Simulation summary

Calculations on the (100) surface of La2Ni2Ga (Cmmm) (7.9 Å film) with rMS-RPBEl (remark: doubtful: it includes the strain energy of another functional's geometry) yield an E_surf of 1.08 J/m².
With r²SCAN+SOC, we obtain for the AlAu2Pd3(010) surface (Cmmm) (thickness t = 6.2 Å) (remark: doubtful: it includes the strain energy of another functional's geometry) an E_surf of 1.55 J/m².